Simulation summary

At the DFT-r2SCAN level, CaYPt₂Ga₂ (space group P-3m1, trigonal) shows a reflectance at 450 nm of 41 %, a reflectance at 550 nm of 52 %, a reflectance at 633 nm of 62 % and a reflectance at 650 nm of 63 %.
According to DFT-r2SCAN, Nb₄NiBi₂ (space group I4/mcm, tetragonal) has a reflectance at 450 nm of 52 %, a reflectance at 550 nm of 54 %, a reflectance at 633 nm of 55 % and a reflectance at 650 nm of 55 %.
According to DFT-r2SCAN, Ti3WCo2 (space group P4/mmm) has a reflectance at 450 nm of 54 %, a reflectance at 550 nm of 53 %, a reflectance at 633 nm of 52 % and a reflectance at 650 nm of 52 %.
At the r2SCAN+rVV10 level, Ba8Rh3Pt (space group R-3m) shows a reflectance at 450 nm of 40 %, a reflectance at 550 nm of 42 %, a reflectance at 633 nm of 39 % and a reflectance at 650 nm of 39 %.
At the DFT-r2SCAN level, ScAu₅ (space group P-62m, hexagonal) shows a reflectance at 450 nm of 45 %, a reflectance at 550 nm of 46 %, a reflectance at 633 nm of 47 % and a reflectance at 650 nm of 48 %.
At the DFT-r2SCAN level, Mg₂Pd₃ (space group C2/m, monoclinic) shows a reflectance at 450 nm of 57 %, a reflectance at 550 nm of 63 %, a reflectance at 633 nm of 65 % and a reflectance at 650 nm of 65 %.
At the DFT-r2SCAN level, Au3Ga2Bi2 (space group C2/m) shows a reflectance at 450 nm of 63 %, a reflectance at 550 nm of 63 %, a reflectance at 633 nm of 67 % and a reflectance at 650 nm of 67 %.
According to r2SCAN+rVV10, thulium tritelluride (space group Cmcm, orthorhombic) has a reflectance at 450 nm of 26 %, a reflectance at 550 nm of 51 %, a reflectance at 633 nm of 65 % and a reflectance at 650 nm of 66 %.
According to DFT-r2SCAN, BiPtInO₆ (space group P4₂nm, tetragonal) has a reflectance at 450 nm of 29 %, a reflectance at 550 nm of 27 %, a reflectance at 633 nm of 27 % and a reflectance at 650 nm of 27 %.
According to DFT-r2SCAN, Ru₅Pt (space group Amm2, orthorhombic) has a reflectance at 450 nm of 72 %, a reflectance at 550 nm of 71 %, a reflectance at 633 nm of 70 % and a reflectance at 650 nm of 70 %.
At the DFT-r2SCAN level, Ti₅Ga₁₁ (space group P4mm, tetragonal) shows a reflectance at 450 nm of 55 %, a reflectance at 550 nm of 54 %, a reflectance at 633 nm of 55 % and a reflectance at 650 nm of 55 %.
According to DFT-r2SCAN, Heusler LiRhGa₂ has a reflectance at 450 nm of 42 %, a reflectance at 550 nm of 38 %, a reflectance at 633 nm of 50 % and a reflectance at 650 nm of 57 %.
According to DFT-r2SCAN, LaCuZn₄ (space group P-6m2, hexagonal) has a reflectance at 450 nm of 63 %, a reflectance at 550 nm of 58 %, a reflectance at 633 nm of 56 % and a reflectance at 650 nm of 56 %.
At the DFT-r2SCAN level, TiPd₆Pt (space group P4/mmm, tetragonal) shows a reflectance at 450 nm of 66 %, a reflectance at 550 nm of 68 %, a reflectance at 633 nm of 70 % and a reflectance at 650 nm of 70 %.
According to DFT-r2SCAN, Y₂Ni₃Zn (space group P6₃/mmc, hexagonal) has a reflectance at 450 nm of 57 %, a reflectance at 550 nm of 64 %, a reflectance at 633 nm of 65 % and a reflectance at 650 nm of 65 %.
According to DFT-r2SCAN, Sc₂Mg₂Cu₂AgZn (space group P-4m2, tetragonal) has a reflectance at 450 nm of 38 %, a reflectance at 550 nm of 45 %, a reflectance at 633 nm of 57 % and a reflectance at 650 nm of 61 %.